When an In atom (with a share of the trapped electrons; neighbours O at 2.08, 2.18, 2.21 and 2.27 Å; nearest metal Zn at 3.02 Å; 1.75 Å from the defect) at an O vacancy (charge 0; the missing O was bonded to 3 In; nearest metals In at 1.7 Å, In at 1.8 Å, In at 2.1 Å, Zn at 3.1 Å and In at 3.2 Å) in InGaZnO4 with an amorphous structure is calculated with r²SCAN (remark: not checked against measurements; a learned potential made the glass; with the core hole its sign may differ), the initial-state In 1s binding-energy shift (relative to its element's mean in the defect-free film) is 0.22 eV and the initial-state In 1s binding-energy shift (relative to the same atom without the defect) is 0.37 eV.